Computed values

SnS2 [R-3m], Cl on S's site, site 6c at 0 0 0.36, in the growth that favours it most; r2SCAN+rVV10 with HSE06 band edges (remark: further charges may be stable); ΔH_f (E_F = E_VBM + E_g/2): 0.00 eV
anti-Ruddlesden–Popper Ca4As2O [I4/mmm], (101) surface, ending in half a plane of CaO over Ca; r²SCAN; displacement of surface calcium atoms away from the middle of the slab: 0.00 angstrom; displacement of surface oxygen atoms away from the middle of the slab: -0.12 angstrom
minrecordite C2CaO6Zn, (01-12) facet, top layer half a plane of O, then C, O, half a plane of O and CaZn, from the bulk band edges; HSE06; E_vac − E_VBM: 8.4 eV
Cl4I3Nb3S [P3m1]; r2SCAN+rVV10; monolayer thickness t (top to bottom atomic plane): 3.27 angstrom; relaxation strain of the exfoliated layer: 0.0 %; interlayer d-spacing of the bulk: 6.35 angstrom; minimum interatomic separation between neighbouring layers: 3.70 angstrom
BaMo2O12P3 [R-3c]; r2SCAN+U; shortest P–O distance: 1.53 angstrom; shortest Mo–O distance: 2.05 angstrom; shortest Ba–O distance: 2.76 angstrom
zinc-blende gallium(III) arsenide, vacancy–Te complex (Vac_Ga–Te_As); r²SCAN; (-1/-2) CTL above the VBM: 0.34 eV
LuSe2Tl [R-3m], (01-12) facet, top layer Se, then TlLu; r2SCAN+rVV10; displacement of surface selenium atoms away from the middle of the slab: -0.02 angstrom
AsCdPSi [Cc], Al atom occupying a Si lattice site (Al_Si), in the growth limit that most favours this defect; r2SCAN with HSE06 band edges; E_form at the VBM (q = 0): 1.04 eV; E_form at the VBM (q = -1): 1.06 eV
ordered Mg0.75Hg0.25Se [P-43m], Li atom occupying a Mg lattice site (Li_Mg); r2SCAN+rVV10 with HSE06 band edges; zero-phonon line for electron capture in charge state 0: 1.69 eV; Franck–Condon shift for electron capture at charge 0: 0.61 eV; average phonon energy ⟨ħω⟩ for electron trapping at a defect of charge 0: 25 meV; lower bound to the Huang-Rhys S factor for electron capture at a centre in charge state 0: 24.8; classical energy barrier to non-radiative electron capture by the defect in charge state 0: 0.48 eV; luminescence band maximum for radiative capture of an electron by the defect with charge 0: 1.08 eV
As3Ge3Rb [Pnma], S atom occupying an As lattice site (S_As), on the 4c site with fractional coordinates (0.12, 0.25, 0.42); HSE06; (+1/-1) CTL above the VBM: 0.85 eV; (+1/-1) CTL below the CBM: 0.37 eV
α-aluminium oxide [R-3c], C–C complex (C_O–C_Al); HSE06 (remark: the host may rearrange around C_Al–C_O(+4); a level of C_Al–C_O may be missing); total magnetisation (charge state +4): 1 μB
ordered Mg0.5Zn0.5S [P-4m2], (001) facet, top layer half a plane of Zn, then S, from the bulk band edges; r²SCAN; E_vac − E_CBM: 3.2 eV
AgCrCuF6 [C2/c], (11-1) facet, top layer half a plane of Ag, then F and Cu; r2SCAN+U; displacement of surface silver atoms away from the middle of the slab: -0.23 angstrom
In2Se5 [Cc], (001) facet, top layer Se, then Se and In, from the bulk band edges; HSE06; E_vac − E_CBM: 3.9 eV
Bi3FeO6 [Cmc2_1], (010) facet, top layer 2 O, then O; r2SCAN+U; isotropic part of the surface stress tensor (positive for tension): -0.1 N/m
Mg6O8Zr [Fm-3m], Co atom occupying a Zr lattice site (Co_Zr); r2SCAN with HSE06 band edges (remark: The perfect crystal gains by a distortion that a defect or a carrier set off in another calculation, so it is probably unstable at 0 K, and these numbers are for the undistorted form; Its formation energy is below zero at every Fermi level, so either the crystal takes up this defect in bulk, or a competing phase that would limit it isn't listed); zero-phonon line for electron capture in charge state 0: 3.70 eV; Franck–Condon shift for electron capture at charge 0: 0.88 eV; average phonon energy ⟨ħω⟩ for electron trapping at a defect of charge 0: 75 meV; lower bound to the Huang-Rhys S factor for electron capture at a centre in charge state 0: 11.8; classical energy barrier to non-radiative electron capture by the defect in charge state 0: 2.25 eV; luminescence band maximum for radiative capture of an electron by the defect with charge 0: 2.82 eV
AgMg2AlTe4 [I-42m], (110) surface, ending in Te over 2 Mg, from the bulk band edges; r2SCAN+rVV10; E_vac − E_VBM: 5.8 eV
petedunnite (CaO6Si2Zn) [C2/c], F atom occupying an O lattice site (F_O), Wyck. 8f, x/a = 0.14, y/b = 0.25, z/c = 0.68; r2SCAN with HSE06 band edges; (+1/-1) CTL above the VBM: 5.12 eV; (+1/-1) CTL below the CBM: 1.05 eV
KV4O10 [Cmcm]; r2SCAN+U; net magnetization: 0.1 μB per atom
WSiO5 [C2/c], (10-1) surface, ending in half a plane of SiO over O, from the bulk band edges; HSE06; E_vac − E_CBM: 6.4 eV
columbite-type magnesium niobate, Cl atom occupying an O lattice site (Cl_O), Wyckoff 8d, x = 0.08, y = 0.12, z = 0.59; r2SCAN with HSE06 band edges (remark: further charges may be stable); N_unpaired (q = +1): 0.00; N_unpaired (q = 0): 1; N_unpaired (q = -1): 0.00
Bi2Sr2Zn [Ibam], (011) facet, top layer Bi, then Sr; r2SCAN+rVV10; isotropic part of the surface stress tensor (positive for tension): 0.6 N/m
V0.5Nb1.5O5 [C2/c], random alloy; HSE06; computed band gap: 3.4 eV
LaLu0.75Sc0.25O3 [Pnma], configurationally random alloy; r²SCAN; volume: 14 Å3/atom